crystal & system & functional & remark & log10 of the equilibrium fractional coverage by the intact molecule, ignoring reactions (250 °C) \\
\hline
bare TiN(100) & HfCl4 adsorbed on a full inhibitor layer of butylphosphonic acid (bound by BuPO3H2 → PC4H10O3* + ½ H2; 5.6 per nm²), less one molecule per cell,, 1.78 nm² cell, gas at 10 Pa & transition-state theory on optB88-vdW//r2SCAN+rVV10 & not checked against measurements; with estimated vibrations & -7.5 \\
Mo(110) (clean surface) & bis(acetylacetonato)dioxomolybdenum adsorbed, 1.54 nm² cell, gas at 10 Pa & transition-state theory on r2SCAN+rVV10 & the adsorbed molecule has a nearly broken bond & 0.0 \\
Cu(111) (clean surface) & AlCl3 adsorbed on a full inhibitor layer of butanethiol (bound by BuSH → C4H9S* + ½ H2; 6.1 per nm²), less one molecule per cell,, 1.48 nm² cell, gas at 10 Pa & transition-state theory on r2SCAN+rVV10 & not checked against measurements; the adsorbed precursor has a lower state, perhaps behind a barrier; with estimated vibrations & -7.3 \\
amorphous Al$_2$O$_3$ surface bearing 7.2 OH groups per nm² & butanal adsorbed, 1.11 nm² cell, gas at 10 Pa & transition-state theory on r2SCAN+rVV10 & not checked against measurements; includes a surface proton's move; one patch of a glass that a learned potential made; the slab has a lower form & -3.2 \\
W(110) (clean surface) & HfI4 adsorbed on a full inhibitor layer of (dimethylamino)trimethylsilane (bound by SiMe3(NMe2) → SiC5H14N* + ½ H2; 2.0 per nm²), less one molecule per cell,, 1.48 nm² cell, gas at 10 Pa & transition-state theory on rev-vdW-DF2//r2SCAN+rVV10 & not checked against measurements; with estimated vibrations & 0.0 \\
NH$_2$/NH-terminated amorphous Si$_3$N$_4$ (4.3 NH$_2$/nm², 4.3 NH/nm²) & trimethoxy(phenyl)silane adsorbed, 1.16 nm² cell, gas at 10 Pa & transition-state theory on optB88-vdW//r2SCAN+rVV10 & not checked against measurements; one patch of a glass that a learned potential made; the reference surface relaxed to a lower form; the slab has a lower form & -3.9 \\
amorphous HfO$_2$ surface bearing 6.7 OH groups per nm² & tetrakis(dimethylamido)hafnium adsorbed on a full inhibitor layer of trimethoxy(propyl)silane (bound by Si(nPr)(OMe)3 + H* → SiC5H13O2* + CH4O; 2.5 per nm²), 1.19 nm² cell, gas at 10 Pa & transition-state theory on HSE06-D3(BJ)//r2SCAN+rVV10 & not checked against measurements; one patch of a glass that a learned potential made; with estimated vibrations & -9.4 \\
Mo native oxide, modeled as a-MoO$_3$ with 4.1 OH/nm² & HfCl4 adsorbed on a full inhibitor layer of butanethiol (bound by BuSH + OH* → C4H9S* + H2O; 4.1 per nm²), 1.46 nm² cell, gas at 10 Pa & transition-state theory on optB88-vdW//r2SCAN+rVV10 & not checked against measurements; one patch of a glass that a learned potential made; with estimated vibrations & -7.1 \\